First-principles data

Crystal  Symmetry  Theory  Remark  Result  experiment
Ni(111) on PbWO4(101) (scheelite structure)  -  r²SCAN+rVV10 with HSE06 band edges  -  electron barrier 2.00 eV  -
PbS(100) [Fm-3m] covered by SrAs(10-10) [P-62m]  -  r²SCAN+rVV10  -  work of separation 0.911 J/m²; shortest distance across 2.82 Å; interface dipole -0.635 eV  -
AgAlTe₂(103) [I-42d] covered by CoAl(100) [Pm-3m], fit 2  -  r²SCAN+rVV10  this method failed a lab check: work of separation  work of separation 3.27 J/m²  -
zinc-blende ZnSe  F-43m  hybrid DFT (HSE06)  -  theoretical band gap 2.48 eV  band gap = 2.8 eV (bulk)
P63/mmc Ti(0001) on P-4m2 CdZnTe2(100) [zincblende (110)]  -  r²SCAN+rVV10  this method failed a lab check: work of separation  work of separation 2.23 J/m²  -
tetragonal Sc₂TaPd₉ intermetallic  #123  DFT (r2SCAN)  -  energy of formation -0.77 eV per atom  -
Si(100) [Fd-3m] covered by Bi₂S₃(100) [Pnma], fit 3  -  r²SCAN+rVV10  -  shortest distance across 2.13 Å; interface dipole -0.0105 eV  -
Tb on top of AlGaSb₂(001)  -  DFT (r2SCAN)  -  interface energy -2.68 J/m²  -
BaTi₂O₅(10-1) [C2] covered by SrF₂(110) [Fm-3m]  -  r²SCAN+rVV10  -  work of separation 1.11 J/m²; shortest distance across 2.06 Å; interface dipole -1.56 eV  -
Au(110) [Fm-3m] covered by Ir(111) [Fm-3m], fit 4  -  r²SCAN+rVV10  -  work of separation 3.05 J/m²; shortest distance across 2.66 Å; contact potential 0.555 eV  -
I-42m Cu2CdSnS4(103) on Cm ScAl3N4(010) [wurtzite (11-20)]  -  r²SCAN+rVV10  -  work of separation 0.959 J/m²; shortest distance across 1.78 Å; interface dipole 1.31 eV  -
P63/mmc Ti2AlN(0001) on P42/nmc HfO2(001)  -  r²SCAN+rVV10 with HSE06 band edges  this method failed a lab check: a barrier's change between two metals on one substrate  electron barrier 1.17 eV; hole barrier 5.13 eV  -
BaTiF₆(01-12) [R-3m]/BaSnO₃(110) [Pm-3m] interface  -  r²SCAN+rVV10 with HSE06 band edges  -  valence offset (film less substrate) -3.51 eV; conduction offset (film less substrate) 0.548 eV  -
Ca3AlSi3  C2/m  DFT (r2SCAN)  -  density 2.43 g/cm³; energy above competing phases 31 meV/atom; cohesive energy 3.92 eV/atom; states at Fermi level 0.26 per eV per atom  -
Pt on top of Ga₂AsSb(110)  -  DFT (r2SCAN)  -  interface energy -1.34 J/m²  -
Y₂Si₂O₇(010) [C2/m] covered by K₂Se(111) [Fm-3m]  -  r²SCAN+rVV10  -  work of separation 0.880 J/m²; shortest distance across 2.45 Å; interface dipole -0.723 eV  -
YGe(111) [Cmcm] covered by Ir₃Si₄(100) [Pnma]  -  r²SCAN+rVV10  -  work of separation 2.37 J/m²; shortest distance across 2.58 Å; contact potential 1.12 eV  -
SrSiO₃(10-1) [C2/c]/GeTe(111) [Fm-3m] interface  -  r²SCAN+rVV10 with HSE06 band edges  -  valence offset (film less substrate) -4.34 eV; conduction offset (film less substrate) 1.84 eV  -
cubic thorium telluride (ThTe)  #221  DFT (r2SCAN)  -  work of adhesion to MgO(001) by r2SCAN 0.32 J/m²  -
Pnma TiB(001) on Pm-3m MgPd(110)  -  r²SCAN+rVV10  -  work of separation 2.77 J/m²; shortest distance across 2.17 Å; contact potential -0.393 eV  -
In₀.₈₁₂₅Ga₀.₁₈₇₅As₀.₆₂₅P₀.₃₇₅/In₀.₄₃₇₅Al₀.₅₆₂₅P₀.₆₂₅Sb₀.₃₇₅ heterostructure (substrate: GaAs₀.₁₂₅Sb₀.₈₇₅(001))  -  HSE06+SOC  -  hole barrier from the first layer into the second -0.0878 eV; theoretical first layer's gap 0.570 eV  -
Cmcm ZrSi2(021) on P-3m1 La2O2S(0001)  -  r²SCAN+rVV10  this method failed a lab check: work of separation  work of separation 0.988 J/m²  -
SrV₂O₆(001) [Pnma] covered by Ti₅Se₄(100) [I4/m]  -  r²SCAN+rVV10  this method failed a lab check: work of separation  work of separation 1.08 J/m²  -
CaSO₄(010) [Cmcm] covered by ZrS(001) [P4/nmm]  -  r²SCAN+rVV10  -  shortest distance across 2.69 Å; interface dipole 0.385 eV  -